Relaxed structures from a DFT study of atomic O adsorbed on Si-terminated tetragonal WSi2(112) precovered with 9.6 O per nm²

They can include metastable forms and reference structures, such as a clean host or a free molecule. Learned potentials proposed many of the starting structures, and made any amorphous part.

A slab (O12Si60W24), relaxed in rev-vdW-DF2 with the first 48 atoms held:
96
Lattice="12.8777 0 0 -3.2607 9.6582 0 0 0 25" pbc="T T F"
Si 3.079 3.092 6
Si 9.518 3.092 6
Si -0.154 6.311 6
Si 6.285 6.311 6
Si 3.051 9.531 6
Si 9.49 9.531 6
Si 5.51 2.3 6.67
Si 11.949 2.3 6.67
Si 2.276 5.519 6.67
Si 8.715 5.519 6.67
Si -0.957 8.739 6.67
Si 5.482 8.739 6.67
W 1.479 1.485 7.322
W 7.918 1.485 7.322
W 4.685 4.705 7.322
W 11.124 4.705 7.322
W 1.451 7.924 7.322
W 7.89 7.924 7.322
Si 3.887 0.671 7.973
Si 10.326 0.671 7.973
Si 0.654 3.89 7.973
Si 7.093 3.89 7.973
Si 3.86 7.109 7.973
Si 10.299 7.109 7.973
Si 3.085 3.098 8.643
Si 9.524 3.098 8.643
Si -0.148 6.317 8.643
Si 6.29 6.317 8.643
Si 3.057 9.537 8.643
Si 9.496 9.537 8.643
W 5.493 2.283 9.294
W 11.932 2.283 9.294
W 2.26 5.503 9.294
W 8.699 5.503 9.294
W -0.973 8.722 9.294
W 5.465 8.722 9.294
Si 1.462 1.468 9.946
Si 7.901 1.468 9.946
Si 4.668 4.688 9.946
Si 11.107 4.688 9.946
Si 1.435 7.907 9.946
Si 7.874 7.907 9.946
Si 3.893 0.676 10.616
Si 10.332 0.676 10.616
Si 0.66 3.896 10.616
Si 7.099 3.896 10.616
Si 3.866 7.115 10.616
Si 10.304 7.115 10.616
W 3.072 3.067 11.224
W 9.527 3.075 11.204
W -0.151 6.287 11.231
W 9.48 9.551 11.241
W 6.281 6.336 11.271
W 3.058 9.543 11.291
Si 2.283 5.385 11.947
Si 8.716 5.52 11.962
Si 5.434 8.711 11.976
Si -1.003 8.751 11.969
Si 5.459 2.326 12.1
Si 11.893 2.268 12.078
Si 1.468 7.892 12.423
Si 11.202 4.716 12.508
Si 1.566 1.522 12.623
Si 7.988 1.571 12.586
Si 4.749 4.74 12.626
Si 7.934 7.984 12.596
W 7.154 3.959 13.145
W 10.353 7.12 13.103
W 3.957 0.561 13.165
W 3.811 7.085 13.156
W 10.269 0.679 13.269
W 0.686 3.898 13.387
Si 2.787 9.18 14.142
Si 1.753 6.082 14.318
Si 6.723 6.052 14.392
O 9.012 4.035 14.491
Si -0.551 8.508 14.527
Si 5.379 8.866 14.502
Si -0.917 5.782 14.643
Si 11.973 2.28 14.716
Si 9.843 8.908 14.652
Si 3.665 2.415 14.752
O 2.471 3.505 14.818
O 5.466 7.136 14.831
O 12.014 0.515 14.858
Si 9.443 5.66 14.911
Si 9.333 2.428 15.055
Si 6.543 2.843 15.204
O 0.284 7.011 15.184
O 4.026 9.526 15.273
O 7.966 6.238 15.515
O -1.714 9.151 15.635
O 5.011 2.702 15.798
O 10.785 2.626 15.873
O 10.813 5.482 15.879
O 7.902 2.382 16.038

A slab (O12Si60W24), relaxed in rev-vdW-DF2 with the first 48 atoms held:
96
Lattice="12.8777 0 0 -3.2607 9.6582 0 0 0 25" pbc="T T F"
Si 3.079 3.092 6
Si 9.518 3.092 6
Si -0.154 6.311 6
Si 6.285 6.311 6
Si 3.051 9.531 6
Si 9.49 9.531 6
Si 5.51 2.3 6.67
Si 11.949 2.3 6.67
Si 2.276 5.519 6.67
Si 8.715 5.519 6.67
Si -0.957 8.739 6.67
Si 5.482 8.739 6.67
W 1.479 1.485 7.322
W 7.918 1.485 7.322
W 4.685 4.705 7.322
W 11.124 4.705 7.322
W 1.451 7.924 7.322
W 7.89 7.924 7.322
Si 3.887 0.671 7.973
Si 10.326 0.671 7.973
Si 0.654 3.89 7.973
Si 7.093 3.89 7.973
Si 3.86 7.109 7.973
Si 10.299 7.109 7.973
Si 3.085 3.098 8.643
Si 9.524 3.098 8.643
Si -0.148 6.317 8.643
Si 6.29 6.317 8.643
Si 3.057 9.537 8.643
Si 9.496 9.537 8.643
W 5.493 2.283 9.294
W 11.932 2.283 9.294
W 2.26 5.503 9.294
W 8.699 5.503 9.294
W -0.973 8.722 9.294
W 5.465 8.722 9.294
Si 1.462 1.468 9.946
Si 7.901 1.468 9.946
Si 4.668 4.688 9.946
Si 11.107 4.688 9.946
Si 1.435 7.907 9.946
Si 7.874 7.907 9.946
Si 3.893 0.676 10.616
Si 10.332 0.676 10.616
Si 0.66 3.896 10.616
Si 7.099 3.896 10.616
Si 3.866 7.115 10.616
Si 10.304 7.115 10.616
W 3.074 3.063 11.24
W 9.503 3.083 11.188
W -0.136 6.305 11.216
W 6.282 6.324 11.221
W 3.067 9.534 11.329
W 9.492 9.546 11.278
Si -0.945 8.75 11.846
Si 11.843 2.29 12.001
Si 8.697 5.538 11.95
Si 5.458 8.653 11.979
Si 5.435 2.358 12.1
Si 2.23 5.406 12.051
Si 4.778 4.75 12.543
Si 11.139 4.756 12.518
Si 8.01 1.527 12.637
Si 1.55 7.861 12.571
Si 7.985 7.921 12.61
Si 1.576 1.638 12.778
W 10.402 7.124 13.118
W 3.913 0.591 13.229
W 10.328 0.624 13.229
W 0.497 3.915 13.226
W 7.205 3.969 13.173
W 3.833 7.008 13.258
Si -2.989 9.397 13.773
Si 6.303 0.197 13.942
Si -0.525 8.281 14.197
O 9.174 3.958 14.481
Si 5.687 8.63 14.478
Si 12.079 2.345 14.648
O 12.108 0.621 14.768
Si 6.976 5.787 14.828
O 3.153 6.033 14.82
O 3.995 8.676 14.814
Si 6.776 2.321 15.028
Si 9.521 2.349 15.006
Si 2.132 4.731 15.024
Si 9.703 5.555 14.957
Si 4.003 2.255 15.113
O 5.988 7.088 15.088
Si -0.356 5.16 15.178
O 3.092 3.505 15.651
O 8.309 6.008 15.79
O 8.163 2.079 15.944
O 10.939 2.605 15.857
O -1.812 5.37 15.936
O 5.407 2.429 15.985
O 0.961 5.306 16.166

A slab (O12Si60W24), relaxed in rev-vdW-DF2 with the first 48 atoms held:
96
Lattice="12.8777 0 0 -3.2607 9.6582 0 0 0 25" pbc="T T F"
Si 3.079 3.092 6
Si 9.518 3.092 6
Si -0.154 6.311 6
Si 6.285 6.311 6
Si 3.051 9.531 6
Si 9.49 9.531 6
Si 5.51 2.3 6.67
Si 11.949 2.3 6.67
Si 2.276 5.519 6.67
Si 8.715 5.519 6.67
Si -0.957 8.739 6.67
Si 5.482 8.739 6.67
W 1.479 1.485 7.322
W 7.918 1.485 7.322
W 4.685 4.705 7.322
W 11.124 4.705 7.322
W 1.451 7.924 7.322
W 7.89 7.924 7.322
Si 3.887 0.671 7.973
Si 10.326 0.671 7.973
Si 0.654 3.89 7.973
Si 7.093 3.89 7.973
Si 3.86 7.109 7.973
Si 10.299 7.109 7.973
Si 3.085 3.098 8.643
Si 9.524 3.098 8.643
Si -0.148 6.317 8.643
Si 6.29 6.317 8.643
Si 3.057 9.537 8.643
Si 9.496 9.537 8.643
W 5.493 2.283 9.294
W 11.932 2.283 9.294
W 2.26 5.503 9.294
W 8.699 5.503 9.294
W -0.973 8.722 9.294
W 5.465 8.722 9.294
Si 1.462 1.468 9.946
Si 7.901 1.468 9.946
Si 4.668 4.688 9.946
Si 11.107 4.688 9.946
Si 1.435 7.907 9.946
Si 7.874 7.907 9.946
Si 3.893 0.676 10.616
Si 10.332 0.676 10.616
Si 0.66 3.896 10.616
Si 7.099 3.896 10.616
Si 3.866 7.115 10.616
Si 10.304 7.115 10.616
W 3.063 3.082 11.22
W 9.52 3.073 11.216
W -0.138 6.282 11.249
W 6.267 6.332 11.226
W 9.488 9.548 11.233
W 3.072 9.52 11.323
Si 5.487 8.677 11.924
Si 2.285 5.407 11.98
Si 8.682 5.527 11.985
Si -1.008 8.729 11.962
Si 11.901 2.272 12.05
Si 5.427 2.358 12.052
Si 11.196 4.711 12.507
Si 1.494 7.893 12.52
Si 1.556 1.523 12.603
Si 7.979 1.52 12.632
Si 4.75 4.767 12.586
Si 7.961 7.983 12.553
W 3.927 0.565 13.127
W 7.134 3.951 13.14
W 10.336 7.101 13.127
W 10.317 0.672 13.243
W 3.857 7.11 13.271
W 0.69 3.909 13.405
Si 6.318 0.035 13.939
Si 1.555 6.092 14.391
Si 5.438 8.829 14.383
O 8.964 3.985 14.533
Si -0.56 8.534 14.523
Si 6.694 5.851 14.628
Si 11.95 2.281 14.71
Si -0.985 5.776 14.668
Si 9.837 8.896 14.661
O 12.014 0.511 14.829
Si 3.612 2.381 14.756
O 2.408 3.452 14.824
O 5.601 7.124 14.823
Si 9.42 5.601 14.945
Si 6.501 2.34 14.963
Si 9.329 2.371 15.041
O 3.007 6.424 15.024
O 0.249 7.007 15.246
O 7.98 6.152 15.642
O -1.721 9.165 15.636
O 4.998 2.631 15.696
O 7.895 2.127 15.919
O 10.763 2.586 15.883
O 10.791 5.431 15.912

A slab (O12Si60W24), relaxed in rev-vdW-DF2 with the first 48 atoms held:
96
Lattice="12.8777 0 0 -3.2607 9.6582 0 0 0 25" pbc="T T F"
Si 3.079 3.092 6
Si 9.518 3.092 6
Si -0.154 6.311 6
Si 6.285 6.311 6
Si 3.051 9.531 6
Si 9.49 9.531 6
Si 5.51 2.3 6.67
Si 11.949 2.3 6.67
Si 2.276 5.519 6.67
Si 8.715 5.519 6.67
Si -0.957 8.739 6.67
Si 5.482 8.739 6.67
W 1.479 1.485 7.322
W 7.918 1.485 7.322
W 4.685 4.705 7.322
W 11.124 4.705 7.322
W 1.451 7.924 7.322
W 7.89 7.924 7.322
Si 3.887 0.671 7.973
Si 10.326 0.671 7.973
Si 0.654 3.89 7.973
Si 7.093 3.89 7.973
Si 3.86 7.109 7.973
Si 10.299 7.109 7.973
Si 3.085 3.098 8.643
Si 9.524 3.098 8.643
Si -0.148 6.317 8.643
Si 6.29 6.317 8.643
Si 3.057 9.537 8.643
Si 9.496 9.537 8.643
W 5.493 2.283 9.294
W 11.932 2.283 9.294
W 2.26 5.503 9.294
W 8.699 5.503 9.294
W -0.973 8.722 9.294
W 5.465 8.722 9.294
Si 1.462 1.468 9.946
Si 7.901 1.468 9.946
Si 4.668 4.688 9.946
Si 11.107 4.688 9.946
Si 1.435 7.907 9.946
Si 7.874 7.907 9.946
Si 3.893 0.676 10.616
Si 10.332 0.676 10.616
Si 0.66 3.896 10.616
Si 7.099 3.896 10.616
Si 3.866 7.115 10.616
Si 10.304 7.115 10.616
W 3.094 3.098 11.328
W 9.532 3.098 11.328
W -0.14 6.317 11.328
W 6.299 6.317 11.328
W 3.066 9.536 11.328
W 9.505 9.536 11.328
Si 5.485 2.286 11.937
Si 11.925 2.285 11.937
Si 2.253 5.505 11.936
Si 8.692 5.504 11.937
Si -0.981 8.724 11.937
Si 5.458 8.724 11.937
Si 1.523 1.487 12.597
Si 7.961 1.487 12.597
Si 4.729 4.707 12.598
Si 11.167 4.706 12.597
Si 1.496 7.926 12.597
Si 7.934 7.926 12.597
W 3.897 0.648 13.156
W 10.335 0.648 13.156
W 0.663 3.867 13.156
W 7.103 3.867 13.157
W 3.869 7.086 13.156
W 10.308 7.086 13.157
Si 3.245 2.764 14.192
Si 9.685 2.763 14.193
Si 0.012 5.983 14.191
Si 6.451 5.983 14.192
Si 3.218 9.203 14.191
Si 9.657 9.202 14.192
Si -0.712 2.402 14.563
Si 5.726 2.402 14.562
Si 2.493 5.622 14.562
Si 8.931 5.622 14.561
Si -0.74 8.84 14.562
Si 5.699 8.841 14.562
O 5.421 0.719 14.797
O 11.86 0.719 14.796
O 2.187 3.939 14.797
O 8.626 3.937 14.797
O -1.047 7.157 14.797
O 5.393 7.158 14.797
O 4.443 3.08 15.359
O 10.883 3.08 15.359
O 1.21 6.299 15.358
O 7.649 6.301 15.359
O -2.023 9.519 15.359
O 4.416 9.52 15.358

A slab (O13Si60W24), relaxed in rev-vdW-DF2 with the first 48 atoms held:
97
Lattice="12.8777 0 0 -3.2607 9.6582 0 0 0 22.5" pbc="T T F"
Si 3.079 3.092 6
Si 9.518 3.092 6
Si -0.154 6.311 6
Si 6.285 6.311 6
Si 3.051 9.531 6
Si 9.49 9.531 6
Si 5.51 2.3 6.67
Si 11.949 2.3 6.67
Si 2.276 5.519 6.67
Si 8.715 5.519 6.67
Si -0.957 8.739 6.67
Si 5.482 8.739 6.67
W 1.479 1.485 7.322
W 7.918 1.485 7.322
W 4.685 4.705 7.322
W 11.124 4.705 7.322
W 1.451 7.924 7.322
W 7.89 7.924 7.322
Si 3.887 0.671 7.973
Si 10.326 0.671 7.973
Si 0.654 3.89 7.973
Si 7.093 3.89 7.973
Si 3.86 7.109 7.973
Si 10.299 7.109 7.973
Si 3.085 3.098 8.643
Si 9.524 3.098 8.643
Si -0.148 6.317 8.643
Si 6.29 6.317 8.643
Si 3.057 9.537 8.643
Si 9.496 9.537 8.643
W 5.493 2.283 9.294
W 11.932 2.283 9.294
W 2.26 5.503 9.294
W 8.699 5.503 9.294
W -0.973 8.722 9.294
W 5.465 8.722 9.294
Si 1.462 1.468 9.946
Si 7.901 1.468 9.946
Si 4.668 4.688 9.946
Si 11.107 4.688 9.946
Si 1.435 7.907 9.946
Si 7.874 7.907 9.946
Si 3.893 0.676 10.616
Si 10.332 0.676 10.616
Si 0.66 3.896 10.616
Si 7.099 3.896 10.616
Si 3.866 7.115 10.616
Si 10.304 7.115 10.616
W 3.09 3.084 11.217
W 9.5 3.086 11.193
W -0.152 6.313 11.197
W 6.281 6.312 11.207
W 3.067 9.54 11.308
W 9.497 9.548 11.291
Si -0.979 8.754 11.89
Si 2.231 5.427 12.048
Si 8.718 5.537 11.97
Si 5.447 8.626 11.989
Si 11.846 2.282 12.079
Si 5.452 2.366 12.073
Si 4.782 4.754 12.535
Si 11.153 4.776 12.545
Si 7.952 7.889 12.514
Si 7.997 1.512 12.632
Si 1.529 7.912 12.576
Si 1.568 1.632 12.655
W 3.933 0.636 13.22
W 10.319 0.573 13.171
W 0.52 3.942 13.18
W 7.217 3.962 13.168
W 3.815 7.016 13.245
W 10.37 7.17 13.176
Si 6.306 0.163 13.926
Si 9.259 9.286 14.11
Si -0.731 8.651 14.309
O 9.206 3.881 14.454
Si 5.73 8.655 14.507
Si -0.616 2.207 14.702
O -0.682 7.038 14.686
Si 6.982 5.76 14.832
O 3.155 6.045 14.805
O 4.029 8.677 14.809
Si 6.827 2.331 15.034
Si 9.618 2.26 14.983
Si 2.1 4.753 15.026
Si 9.69 5.465 14.992
Si 4.035 2.317 15.093
Si -0.377 5.37 15.138
O 6.034 7.094 15.062
O 0.242 0.813 15.168
O 3.113 3.544 15.641
O 11.034 2.458 15.838
O 8.29 5.906 15.83
O 8.221 2.023 15.909
O 11.03 5.208 15.936
O 5.443 2.431 15.974
O 0.955 5.333 16.144

A slab (O13Si60W24), relaxed in rev-vdW-DF2 with the first 48 atoms held:
97
Lattice="12.8777 0 0 -3.2607 9.6582 0 0 0 22.5" pbc="T T F"
Si 3.079 3.092 6
Si 9.518 3.092 6
Si -0.154 6.311 6
Si 6.285 6.311 6
Si 3.051 9.531 6
Si 9.49 9.531 6
Si 5.51 2.3 6.67
Si 11.949 2.3 6.67
Si 2.276 5.519 6.67
Si 8.715 5.519 6.67
Si -0.957 8.739 6.67
Si 5.482 8.739 6.67
W 1.479 1.485 7.322
W 7.918 1.485 7.322
W 4.685 4.705 7.322
W 11.124 4.705 7.322
W 1.451 7.924 7.322
W 7.89 7.924 7.322
Si 3.887 0.671 7.973
Si 10.326 0.671 7.973
Si 0.654 3.89 7.973
Si 7.093 3.89 7.973
Si 3.86 7.109 7.973
Si 10.299 7.109 7.973
Si 3.085 3.098 8.643
Si 9.524 3.098 8.643
Si -0.148 6.317 8.643
Si 6.29 6.317 8.643
Si 3.057 9.537 8.643
Si 9.496 9.537 8.643
W 5.493 2.283 9.294
W 11.932 2.283 9.294
W 2.26 5.503 9.294
W 8.699 5.503 9.294
W -0.973 8.722 9.294
W 5.465 8.722 9.294
Si 1.462 1.468 9.946
Si 7.901 1.468 9.946
Si 4.668 4.688 9.946
Si 11.107 4.688 9.946
Si 1.435 7.907 9.946
Si 7.874 7.907 9.946
Si 3.893 0.676 10.616
Si 10.332 0.676 10.616
Si 0.66 3.896 10.616
Si 7.099 3.896 10.616
Si 3.866 7.115 10.616
Si 10.304 7.115 10.616
W 3.072 3.067 11.239
W 9.501 3.084 11.184
W -0.146 6.306 11.189
W 6.283 6.323 11.227
W 3.07 9.539 11.32
W 9.5 9.542 11.293
Si -0.915 8.711 11.864
Si 11.829 2.297 12.02
Si 8.71 5.532 11.964
Si 5.447 8.653 11.981
Si 5.452 2.367 12.061
Si 2.212 5.413 12.062
Si 11.141 4.745 12.51
Si 4.766 4.754 12.546
Si 8.003 1.521 12.632
Si 1.54 7.901 12.57
Si 7.98 7.901 12.603
Si 1.549 1.643 12.728
W 10.423 7.097 13.144
W 3.922 0.641 13.224
W 10.317 0.61 13.229
W 0.48 3.927 13.226
W 7.197 3.964 13.168
W 3.812 7.013 13.263
Si -3.116 9.349 13.762
Si 6.282 0.189 13.944
Si -0.686 8.656 14.315
O 9.132 3.925 14.47
Si 5.666 8.623 14.477
Si -0.774 2.375 14.704
O -0.672 7.045 14.684
O 12.094 0.639 14.786
Si 6.939 5.774 14.819
O 3.118 6.051 14.815
O 3.977 8.681 14.822
Si 6.76 2.32 15.02
Si 9.5 2.32 15.001
Si 2.07 4.762 15.04
Si 9.666 5.497 14.983
Si 3.999 2.332 15.097
O 5.952 7.075 15.086
Si -0.399 5.394 15.167
O 3.064 3.543 15.659
O 8.266 5.985 15.787
O 8.139 2.057 15.939
O 10.907 2.577 15.859
O 5.393 2.461 15.983
O 10.996 5.259 15.951
O 0.93 5.343 16.17

A slab (O13Si60W24), relaxed in rev-vdW-DF2 with the first 48 atoms held:
97
Lattice="12.8777 0 0 -3.2607 9.6582 0 0 0 22.5" pbc="T T F"
Si 3.079 3.092 6
Si 9.518 3.092 6
Si -0.154 6.311 6
Si 6.285 6.311 6
Si 3.051 9.531 6
Si 9.49 9.531 6
Si 5.51 2.3 6.67
Si 11.949 2.3 6.67
Si 2.276 5.519 6.67
Si 8.715 5.519 6.67
Si -0.957 8.739 6.67
Si 5.482 8.739 6.67
W 1.479 1.485 7.322
W 7.918 1.485 7.322
W 4.685 4.705 7.322
W 11.124 4.705 7.322
W 1.451 7.924 7.322
W 7.89 7.924 7.322
Si 3.887 0.671 7.973
Si 10.326 0.671 7.973
Si 0.654 3.89 7.973
Si 7.093 3.89 7.973
Si 3.86 7.109 7.973
Si 10.299 7.109 7.973
Si 3.085 3.098 8.643
Si 9.524 3.098 8.643
Si -0.148 6.317 8.643
Si 6.29 6.317 8.643
Si 3.057 9.537 8.643
Si 9.496 9.537 8.643
W 5.493 2.283 9.294
W 11.932 2.283 9.294
W 2.26 5.503 9.294
W 8.699 5.503 9.294
W -0.973 8.722 9.294
W 5.465 8.722 9.294
Si 1.462 1.468 9.946
Si 7.901 1.468 9.946
Si 4.668 4.688 9.946
Si 11.107 4.688 9.946
Si 1.435 7.907 9.946
Si 7.874 7.907 9.946
Si 3.893 0.676 10.616
Si 10.332 0.676 10.616
Si 0.66 3.896 10.616
Si 7.099 3.896 10.616
Si 3.866 7.115 10.616
Si 10.304 7.115 10.616
W 3.077 3.061 11.24
W 9.495 3.074 11.201
W -0.134 6.303 11.217
W 6.276 6.331 11.21
W 3.062 9.522 11.275
W 9.486 9.558 11.273
Si -0.945 8.764 11.843
Si 11.838 2.291 12.009
Si 8.678 5.551 11.973
Si 5.456 8.668 11.992
Si 5.454 2.365 12.142
Si 2.242 5.402 12.051
Si 11.138 4.766 12.527
Si 4.804 4.76 12.567
Si 1.547 7.868 12.558
Si 7.978 7.929 12.619
Si 7.986 1.568 12.697
Si 1.586 1.63 12.799
W 10.418 7.152 13.092
W 3.94 0.602 13.213
W 0.507 3.909 13.224
W 7.204 3.988 13.201
W 10.306 0.636 13.253
W 3.825 7.026 13.258
Si 6.287 0.128 13.838
Si -3.05 9.4 13.769
Si -0.555 8.331 14.2
O 9.186 4.021 14.468
Si 5.719 8.605 14.534
Si 12.032 2.357 14.641
O 12.075 0.634 14.785
O 3.157 6.053 14.815
O 4.008 8.763 14.821
Si 2.183 4.709 15.012
Si 9.741 5.622 14.952
Si 4.091 2.225 15.073
Si 9.44 2.412 15.058
Si -0.307 5.107 15.206
Si 6.936 5.688 15.213
O 6.001 7.106 15.177
Si 6.722 3.159 15.619
O 3.207 3.512 15.582
O 10.907 2.639 15.85
O 8.441 6.169 15.793
O -1.758 5.406 15.918
O 5.424 2.208 16.036
O 8.122 2.334 16.082
O 1.018 5.239 16.182
O 6.449 4.616 16.399

A slab (O13Si60W24), relaxed in rev-vdW-DF2 with the first 48 atoms held:
97
Lattice="12.8777 0 0 -3.2607 9.6582 0 0 0 22.5" pbc="T T F"
Si 3.079 3.092 6
Si 9.518 3.092 6
Si -0.154 6.311 6
Si 6.285 6.311 6
Si 3.051 9.531 6
Si 9.49 9.531 6
Si 5.51 2.3 6.67
Si 11.949 2.3 6.67
Si 2.276 5.519 6.67
Si 8.715 5.519 6.67
Si -0.957 8.739 6.67
Si 5.482 8.739 6.67
W 1.479 1.485 7.322
W 7.918 1.485 7.322
W 4.685 4.705 7.322
W 11.124 4.705 7.322
W 1.451 7.924 7.322
W 7.89 7.924 7.322
Si 3.887 0.671 7.973
Si 10.326 0.671 7.973
Si 0.654 3.89 7.973
Si 7.093 3.89 7.973
Si 3.86 7.109 7.973
Si 10.299 7.109 7.973
Si 3.085 3.098 8.643
Si 9.524 3.098 8.643
Si -0.148 6.317 8.643
Si 6.29 6.317 8.643
Si 3.057 9.537 8.643
Si 9.496 9.537 8.643
W 5.493 2.283 9.294
W 11.932 2.283 9.294
W 2.26 5.503 9.294
W 8.699 5.503 9.294
W -0.973 8.722 9.294
W 5.465 8.722 9.294
Si 1.462 1.468 9.946
Si 7.901 1.468 9.946
Si 4.668 4.688 9.946
Si 11.107 4.688 9.946
Si 1.435 7.907 9.946
Si 7.874 7.907 9.946
Si 3.893 0.676 10.616
Si 10.332 0.676 10.616
Si 0.66 3.896 10.616
Si 7.099 3.896 10.616
Si 3.866 7.115 10.616
Si 10.304 7.115 10.616
W 3.121 3.095 11.242
W 9.506 3.078 11.198
W -0.152 6.307 11.195
W 6.264 6.314 11.221
W 3.066 9.533 11.28
W 9.492 9.574 11.27
Si 5.437 8.69 11.88
Si 2.207 5.451 11.992
Si 8.72 5.484 12.004
Si -0.974 8.69 11.983
Si 5.463 2.297 12.134
Si 11.835 2.306 12.108
Si 1.5 1.633 12.525
Si 4.866 4.708 12.538
Si 7.931 7.881 12.487
Si 8.003 1.488 12.649
Si 11.22 4.806 12.615
Si 1.487 7.935 12.551
W 10.326 0.573 13.137
W 10.253 7.191 13.134
W 0.607 3.899 13.217
W 7.25 3.885 13.214
W 3.905 0.606 13.261
W 3.747 7.096 13.34
Si 3.076 9.546 13.861
Si 9.205 9.261 14.122
Si 5.865 8.429 14.293
O 9.392 3.857 14.478
Si -0.86 8.027 14.588
Si -0.431 2.217 14.774
O 3.173 6.014 14.759
Si 7.198 5.694 14.921
O -0.293 9.531 14.905
Si 9.791 2.239 14.987
Si 4.356 2.352 15.02
Si 9.926 5.45 15.011
O 0.29 0.748 15.147
Si 7.04 2.162 15.064
Si 2.258 4.561 15.062
O 6.282 7.053 15.168
Si -0.1 5.301 15.329
O 0.16 6.971 15.278
O 3.489 3.579 15.628
O 8.424 1.95 15.941
O 11.194 2.429 15.866
O 8.527 5.843 15.882
O 5.675 2.205 16.02
O -1.637 5.195 15.988
O 1.195 4.875 16.317

A slab (O13Si60W24), relaxed in rev-vdW-DF2 with the first 48 atoms held:
97
Lattice="12.8777 0 0 -3.2607 9.6582 0 0 0 22.5" pbc="T T F"
Si 3.079 3.092 6
Si 9.518 3.092 6
Si -0.154 6.311 6
Si 6.285 6.311 6
Si 3.051 9.531 6
Si 9.49 9.531 6
Si 5.51 2.3 6.67
Si 11.949 2.3 6.67
Si 2.276 5.519 6.67
Si 8.715 5.519 6.67
Si -0.957 8.739 6.67
Si 5.482 8.739 6.67
W 1.479 1.485 7.322
W 7.918 1.485 7.322
W 4.685 4.705 7.322
W 11.124 4.705 7.322
W 1.451 7.924 7.322
W 7.89 7.924 7.322
Si 3.887 0.671 7.973
Si 10.326 0.671 7.973
Si 0.654 3.89 7.973
Si 7.093 3.89 7.973
Si 3.86 7.109 7.973
Si 10.299 7.109 7.973
Si 3.085 3.098 8.643
Si 9.524 3.098 8.643
Si -0.148 6.317 8.643
Si 6.29 6.317 8.643
Si 3.057 9.537 8.643
Si 9.496 9.537 8.643
W 5.493 2.283 9.294
W 11.932 2.283 9.294
W 2.26 5.503 9.294
W 8.699 5.503 9.294
W -0.973 8.722 9.294
W 5.465 8.722 9.294
Si 1.462 1.468 9.946
Si 7.901 1.468 9.946
Si 4.668 4.688 9.946
Si 11.107 4.688 9.946
Si 1.435 7.907 9.946
Si 7.874 7.907 9.946
Si 3.893 0.676 10.616
Si 10.332 0.676 10.616
Si 0.66 3.896 10.616
Si 7.099 3.896 10.616
Si 3.866 7.115 10.616
Si 10.304 7.115 10.616
W 3.084 3.077 11.223
W 9.505 3.088 11.196
W -0.144 6.309 11.214
W 6.28 6.326 11.211
W 9.495 9.543 11.223
W 3.078 9.539 11.308
Si 11.863 2.25 12.017
Si 2.226 5.409 12.049
Si 8.688 5.562 11.969
Si 5.459 8.652 11.967
Si -0.985 8.76 11.953
Si 5.442 2.372 12.093
Si 4.784 4.759 12.531
Si 11.169 4.772 12.539
Si 7.998 7.965 12.542
Si 8.008 1.519 12.637
Si 1.518 7.894 12.572
Si 1.579 1.576 12.651
W 10.369 7.152 13.137
W 3.951 0.597 13.194
W 10.316 0.616 13.212
W 0.523 3.878 13.222
W 7.212 3.968 13.17
W 3.816 7.019 13.242
Si 6.315 0.173 13.919
O 9.2 3.935 14.474
Si -0.683 8.565 14.457
Si 5.696 8.611 14.463
Si 12.109 2.261 14.636
O 12.007 0.52 14.743
Si 9.79 8.883 14.694
Si 7.005 5.774 14.84
O 3.164 6.032 14.801
O 4.007 8.663 14.809
Si 6.784 2.327 15.03
Si 9.542 2.325 15.002
Si 2.15 4.721 15.016
Si 9.747 5.523 14.956
Si 4.002 2.234 15.094
O 6.056 7.101 15.113
Si -0.339 5.153 15.163
O 3.119 3.503 15.639
O -1.782 9.326 15.598
O 10.971 2.565 15.843
O 8.346 5.972 15.794
O 8.172 2.071 15.937
O -1.786 5.327 15.949
O 5.409 2.392 15.975
O 0.981 5.301 16.15
